GFN1-xTB (tight binding) run on Ga3AlBP5 (space group R3m) finished: mean atomic volume = 20.2 Å3/atom
PBEsol+D3(BJ) run on LaGe4C4 (space group P-6m2) finished: mean atomic volume = 18.9 Å3/atom